DFT results

TiTaCr (C2/c) was studied in DFT (r2SCAN), where its ρ$_{calc}$ equals 9.61 g cm⁻³, its energy relative to the most stable decomposition products equals 53 meV atom⁻¹, its atomisation energy per atom equals 5.33 eV atom⁻¹ and its density of states at the Fermi energy equals 0.81 per eV per atom.

PtS$_4$Sb$_2$ (Pnma) was studied in r²SCAN+rVV10, where its ρ$_{calc}$ equals 5.77 g cm⁻³, its energy relative to the most stable decomposition products equals 67 meV atom⁻¹ and its atomisation energy per atom equals 3.74 eV atom⁻¹.

Within r²SCAN+rVV10, Ag$_2$SnTe$_3$ (P$\bar{3}$m1) is found to have a ρ$_{calc}$ of 7.57 g cm⁻³, an energy relative to the most stable decomposition products of 40 meV atom⁻¹, an atomisation energy per atom of 3.01 eV atom⁻¹ and a density of states at the Fermi energy of 0.61 per eV per atom.

BiCuVO4(O2) (P21/c) was studied in r²SCAN+rVV10, where its ρ$_{calc}$ equals 6.03 g cm⁻³, its energy relative to the most stable decomposition products equals 182 meV atom⁻¹ and its atomisation energy per atom equals 4.65 eV atom⁻¹.

Mg$_2$O$_5$Ta$_2$ (P$\bar{1}$) was studied in DFT (r2SCAN), where its ρ$_{calc}$ equals 8.06 g cm⁻³ and its energy relative to the most stable decomposition products equals 110 meV atom⁻¹.

Within DFT (r2SCAN), Ba$_3$Nb$_2$O$_8$ (C2/c) is found to have a ρ$_{calc}$ of 5.32 g cm⁻³, an energy relative to the most stable decomposition products of 22 meV atom⁻¹ and an atomisation energy per atom of 6.35 eV atom⁻¹.

Within DFT (r2SCAN), HfO$_8$SiSr$_4$ (Cmmm) is found to have a ρ$_{calc}$ of 6.08 g cm⁻³, an energy relative to the most stable decomposition products of 101 meV atom⁻¹ and an atomisation energy per atom of 6.20 eV atom⁻¹.

O$_6$TiY$_3$ (C2/m) was studied in r²SCAN+U, where its ρ$_{calc}$ equals 5.28 g cm⁻³ and its energy relative to the most stable decomposition products equals 37 meV atom⁻¹.

AgSn$_2$ (I4/mcm) (without spin polarization) was studied in r²SCAN+rVV10, where its ρ$_{calc}$ equals 8.22 g cm⁻³, its atomisation energy per atom equals 3.26 eV atom⁻¹ and its density of states at the Fermi energy equals 0.384 per eV per atom.

Within DFT (r2SCAN), Fe$_4$GaSb$_3$ (P6$_3$/mmc) is found to have a ρ$_{calc}$ of 7.67 g cm⁻³, an energy relative to the most stable decomposition products of 185 meV atom⁻¹, an atomisation energy per atom of 3.52 eV atom⁻¹ and a density of states at the Fermi energy of 0.54 per eV per atom.

SrMg4O5 (R-3m) was studied in DFT (r2SCAN), where its ρ$_{calc}$ equals 4.08 g cm⁻³, its energy relative to the most stable decomposition products equals 227 meV atom⁻¹ and its atomisation energy per atom equals 5.03 eV atom⁻¹.

P$_2$Se$_{14}$Sr$_4$Y$_4$ (P$\bar{1}$) was studied in DFT (r2SCAN), where its ρ$_{calc}$ equals 4.00 g cm⁻³ and its atomisation energy per atom equals 4.48 eV atom⁻¹.